- S_ad on free-standing ML 2H-WS2: r2SCAN+rVV10 (remark: such values missed their lab check) transition level above valence band (0/-1) 2.42 eV, transition level below conduction band (0/-1) -0.45 eV, transition level relative to the vacuum level (0/-1) -3.53 eV